Calculated properties

Q: What does PBE+D3 give for a neutral hydrogen interstitial in GaAlSb<sub>2</sub> (No. 12) (32-atom cell)?
A: The density of states within about 0.4 eV of the Fermi energy is 0.387 states/eV per atom.

Task: estimate the revPBE result for Fe<sub>5</sub>Co<sub>2</sub>Pt<sub>2</sub>Ni (No. 10).
Answer: density of states within about 0.4 eV of the Fermi energy 0.760 states/eV per atom, spin polarization near the Fermi level -60.40 % and maximum atom-resolved spin moment 2.934 μB

Task: estimate the PBE+D3(BJ) result for a neutral lithium monovacancy (next to 4 Au and 4 Li) in Li<sub>2</sub>AuGe (No. 216) (32-atom cell).
Answer: density of states within about 0.4 eV of the Fermi energy 0.268 states/eV per atom

Q: What does r²SCAN give for Se substituting for Sb in InGaSbAs (P3m1) (11.1% Se)?
A: The density of states within about 0.4 eV of the Fermi energy is 0.107 states/eV per atom.